hexagonal CdS (101̄0)/tetragonal SnO₂ (110) by r²SCAN+rVV10 with HSE06 band edges (remark: this method missed its lab check) -> valence band offset ΔEv (positive if lower in SnO₂) 1.43 eV, conduction band offset ΔEc (positive if lower in SnO₂) 0.77 eV
fcc Co (111)/tetragonal K₂UO₄ (001) by r²SCAN+rVV10 with HSE06 band edges (remark: this method failed a lab check: a barrier's change between two metals on one substrate) -> n-type Schottky barrier 0.96 eV, p-type Schottky barrier 2.32 eV
ZrS₃/Cu₂WS₄ vdW heterojunction by r²SCAN+rVV10 with HSE06 band edges -> conduction band offset ΔEc (positive if lower in Cu₂WS₄) -0.743 eV
Sb (0001) deposited on MoO₂ (010) by r²SCAN+rVV10 -> separation work 0.35 J/m^2, work of adhesion Wad (at most 2γ_metal) 0.35 J/m^2, interface spacing 2.62 Å
ε-GaSe (0001)/orthorhombic Y₃TaO₇ (110) by r²SCAN+rVV10 with HSE06 band edges -> valence band offset ΔEv (positive if lower in Y₃TaO₇) 1.50 eV, conduction band offset ΔEc (positive if lower in Y₃TaO₇) -1.78 eV
Pt₂Te₃/O-terminated diamond (110) Schottky contact by DFT (r2SCAN) -> energy per unit interface area 2.26 J/m^2
fcc Pd (111) on hexagonal Y₅Ge₃ (0001) by r²SCAN+rVV10 -> ideal work of separation (W_sep) 3.73 J/m^2, d_min (film–substrate) 2.37 Å, contact potential 2.83 eV
R-3m Sb(0001) on Cc Cu2GeS3(010) by r²SCAN+rVV10 -> d_min (film–substrate) 2.68 Å, interface dipole -0.70 eV